First-principles data

Calculations on LaYBr3Cl3 [P-6, no. 174] ((1+1) SL) with PBEsol yield an electron effective mass m* of 1.51 m0.
With LDA, we obtain for Nb2CN [Pmm2] an average DOS within approximately ±0.4 eV of the Fermi level of 0.513 states/eV per atom.
With PBEsol, we obtain for a sheet of MoTe2 (two layers, turned 180°, Te over a hollow) a theoretical minimum direct energy gap of 1.075 eV.
With GFN1-xTB (tight binding), we obtain for SiC3 [P-4m2, no. 115] a theoretical electronic band gap of 2.0 eV.
With rev-vdW-DF2, we obtain for an ultrathin sheet of Si (two monolayers in the same orientation, silicon above silicon) a work function φ of 4.2 eV.
With PBE+D3(BJ), we obtain for an ultrathin sheet of InGaSSe (two monolayers in the same orientation, selenium above sulfur) an EA of 4.7 eV.
Calculations on CsAlF4 [I-4m2, no. 119] with PBEsol yield an electron effective mass m* of 0.53 m0.
With PBEsol, we obtain for In6AsPSb4 [P3m1, no. 156] ((1+1) SL) a volumetric mass density of 5.546 g/cc, an average nearest-neighbor distance ⟨d_NN⟩ of 2.705 Å, a unit-cell parameter a of 4.488 Å, a lattice constant c of 22.00 Å, an average distance between As and its 4 nearest neighbours of 2.688 Å and an average distance between P and its 4 nearest neighbours of 2.647 Å.
With PBEsol, we obtain for HgGeO3 [R-3c, no. 167] a volumetric mass density of 9.918 g/cc, an average nearest-neighbor distance ⟨d_NN⟩ of 1.994 Å, a unit-cell parameter a of 5.320 Å, a lattice constant c of 13.16 Å and an average distance between Ge and its 6 nearest neighbours of 1.937 Å.
With MACE-MPA-0 (machine-learned potential), we obtain for CoNi3Al4Si4 [Cm, no. 8] ((2+2) SL) an E_f of -0.5 eV per atom.
With PBE, we obtain for MoWGe2Si2 [Cmm2] (2 + 2 superlattice) an average DOS within approximately ±0.4 eV of the Fermi level of 0.201 states/eV per atom.
With PBE+D3(BJ), we obtain for a sheet of ZnIn2S4 (two layers, turned 180°, S over Zn) (remark: doubtful) a work function φ of 6.8 eV.